tetragonal Pb₂MgF₆ [I4/mmm] / PBE0 / magnetization M 0.00 μ_B/atom
Na2Pd2Sn [R-3m] / r2SCAN / magnetization M 0.00 μ_B/atom
orthorhombic CsNa₂Br₃ [Immm] / r2SCAN+rVV10 / magnetization M 0.00 μ_B/atom
orthorhombic SrIr₂Cu₃ [Cmmm] / r2SCAN / magnetization M 0.00 μ_B/atom
trigonal CdSb₂O₆ [P-31m] / r2SCAN+rVV10 / magnetization M 0.00 μ_B/atom
RbFeCl4 [Cmcm] / r2SCAN+U+rVV10 / magnetization M 0.00 μ_B/atom
tetragonal CsVOF₃ [P4bm] / r2SCAN+rVV10 / magnetization M 0.00 μ_B/atom
hexagonal Zr₂InN [P6₃/mmc] / PBE / magnetization M 0.00 μ_B/atom
orthorhombic CsZnAuS₂ [Cmme] / r2SCAN+rVV10 / magnetization M 0.00 μ_B/atom
tetragonal ordered Sn₀.₅Si₀.₅O₂ [I4₁/amd] / r2SCAN / magnetization M 0.00 μ_B/atom
tetragonal HfNF [P4/nmm] / vdW-DF-cx / magnetization M 0.00 μ_B/atom
orthorhombic BeBrF [Cmc2₁] / r2SCAN+rVV10 / magnetization M 0.00 μ_B/atom